We ran ωB97M-V//ωB97X-D3(BJ) on Cl atom loss from gaseous ZrCl$_{3}$(OAc) to form ZrCl$_{2}$(OAc) (remark: not checked against measurements) and found that its bond cleavage energy at 0 K is 4.68 eV.
When the B$_\text{Hf}$ defect in monoclinic hafnia (P2$_{1}$/c) (charge 0, spin 1/2, about C1 symmetry, nucleus: B with 3 O at 1.37 to 1.40 Å and 1 Hf at 2.54 Å, part of the defect, 3.39 Å from the atom with the most spin) is calculated with PBEsol on HSE06 geometries, the isotropic ¹¹B hyperfine coupling constant is 0.02 MHz, the b(¹¹B) (A∥ = a + 2b) is 0.44 MHz, the ¹¹B quadrupolar coupling constant C$_{Q}$ is 3.14 MHz and the atomic spin population (Voronoi partitioning) is 0.000 electrons.
We ran RPBE on rescaled r2SCAN geometries on an isolated 1.17 nm thick (11$\bar{2}$0) slab of tantalum mononitride (TaN) (P$\bar{6}$m2) (8-atomic-layer film with current flowing along [0001] at 300 K) (remark: not checked against measurements; functionals differ widely on its moments) and found that its ballistic electrical conductance per unit transverse length is 5.94 G₀/nm, its ballistic conductance per unit area is 0.388 ×10¹⁵ S/m², its ratio of ballistic conductance per cross-sectional area to that of the bulk is 13.9, its conductivity normalised by its bulk value at the same constant τ is 13.1 and its G↑/(G↑ + G↓) in the ballistic limit (↑ = majority spin) is 58 %.
We ran HSE06 on Al on Ti's site in tetragonal SrTiO3 (I4/mcm) (charge +1, spin 1, about C1 symmetry, nucleus: O with 2 Ti at 1.90 to 2.04 Å and 2 Sr at 2.67 to 2.72 Å, 2.72 Å from the atom with the most spin, mean of 2 alike) (remark: some of the distortion may be the host's own) and found that its isotropic part of the ¹⁷O hyperfine tensor is -3.99 MHz, its oxygen-17 anisotropic hyperfine constant b, defined by A∥ = a + 2b is -4.65 MHz, its ¹⁷O quadrupolar coupling constant C$_{Q}$ is -1.49 MHz, its EFG asymmetry parameter η is 0.77, its atomic spin population (Voronoi partitioning) is 0.053 electrons and its s-orbital spin population in the atom's PAW sphere is 0.001 electrons.
When the aqueous cleavage of the Al-O bond of [Al(OH)3-OSi(OH)3]⁻ (a cluster model of a silicate of Al) by F⁻ (explicit solvation by 3 further H2O, 1 mol dm⁻³ etchant, mechanism in which the metal first coordinates the new ligand) is calculated with LC-ωPBE-D3(BJ)/SMD//B3LYP-D4 (remark: this method missed its lab check; the change with temperature is unreliable; continuum solvation is poor at so high a charge; the metal has fewer neighbors than in many solids, so may react far more easily than its film; the metal may hold too few waters; ωB97M-V's barriers on metals are below measured ones; forms with a further bridge, which can be much lower, were left out), the decadic logarithm of the Eyring–Polanyi rate per bond in s⁻¹ at 80 °C with etchant at 1 mol dm⁻³ is 2.4.
We ran RPBE on rescaled r2SCAN geometries on an isolated 0.45 nm thick (110) slab of molybdenum (Mo) (Im$\bar{3}$m) (2 monolayers) and found that its density of states at the Fermi level is 1.01 states/(eV atom).
We ran r2SCAN on the Zr-H pair (Zr on Cu's site and interstitial H) in Cu (Fm-3m) (108-site supercell, 3.13 Å apart, sharing 3 host neighbours, H beside 6 Cu) and found that its relaxation volume change ΔV$_{rel}$ on pairing is 0.3 Å3, its largest displacement among the host lattice atoms is 0.12 Å, its q$_{Bader}$(Zr) is 1.51 e, its closest Zr-Cu contact is 2.61 Å, its off-center displacement of Zr is 0.04 Å and its q$_{Bader}$(H) is -0.27 e.
We ran RPBE on r2SCAN geometries on the recoil ejection of H from the surface of HCl-modified H:Si(100)-(2×1) (0.8 added HCl/nm², originally one H per dimer atom) (primary knock-on atom H, 0.49 Å deeper than the outermost atom, 1 H–Si bond to the slab, directed along the normal toward vacuum, 1.18 nm² cell, 0 K) (remark: the same calculation in r2SCAN missed its lab check on differences between elements' cohesive energies) and found that its unrelaxed binding energy of H (cost of removal as a neutral atom, all atoms fixed) is 3.35 eV.
We ran r2SCAN+rVV10//rev-vdW-DF2 on SiFI3/NiSi(111) with mixed Ni/Si termination (remark: the same calculation in rev-vdW-DF2 missed its lab check on binding energies) and found that its free energy of adsorption with harmonic vibrational contributions at 200 °C and 10 Pa is 0.58 eV, its free energy of adsorption with harmonic vibrational contributions at 300 °C and 10 Pa is 0.85 eV and its free energy of adsorption with harmonic vibrational contributions at 400 °C and 10 Pa is 1.11 eV.
We ran r2SCAN on r2SCAN+rVV10 geometries on reacted SiCl4 (split into Cl3Si (on O) and Cl (on Si)) on amorphous SiO2 with 4.1 Si-CH3 per nm² (coverage 0.69 per nm²) (remark: one small patch, and a learned potential made the glass; other products may be lower) and found that its E$_{vac}$(with adsorbate) − E$_{vac}$(without adsorbate) is 0.18 eV.
When the O$_\text{i}$ defect in zinc-blende GeSi (ordered structure, neutral charge state) is calculated with PBEsol (partly with r2SCAN force constants) + T-matrix and Boltzmann transport (remark: the same calculation in r2SCAN missed its lab check; from a small supercell, whose images affect the defect strongly; the real, disordered material conducts heat much less well; rough, as an atom is too loosely held to be harmonic), the κ$_{lat}$(300 K) at a defect concentration of 1×10¹⁷ cm⁻³ is 109 W/(m K), the phonon thermal conductivity at room temperature and a defect density of 1 × 10¹⁸ cm⁻³ is 108 W/(m K), the 300 K lattice thermal conductivity at a defect density of 1E19 cm-3 is 98.4 W/(m K), the κ$_{latt}$(300 K) at a defect concentration of 1×10²⁰ cm⁻³ is 63.5 W/(m K) and the phononic thermal conductivity at room temperature with 1 × 10²¹ defects per cubic centimetre is 25.7 W/(m K).
When gaseous CHFBrI (name: bromofluoroiodomethane) is calculated with ωB97M-V//ωB97X-D3(BJ), the I(5p) character of the attached electron's orbital after anion fragmentation is 96 % and the RMS radius of the excess-electron orbital in the fragmented anion is 1.7 Å.